DFT results

We ran DD-RSH-CAM on a neutral selenium self-interstitial (Seᵢ) in Mg₂Pb₂Se₃Te (P1) (32 atoms/cell) and found that its calculated largest gap near E_F is 1.692 eV and its calculated energy gap between occupied and unoccupied states is 1.692 eV.
We ran r²SCAN on antimony at the sulfur position (Sb_S) in Rb₂Cu₂STe (Amm2) (sublattice concentration 1/6) and found that its calculated largest gap near E_F is 1.253 eV and its calculated energy gap between occupied and unoccupied states is 0.218 eV.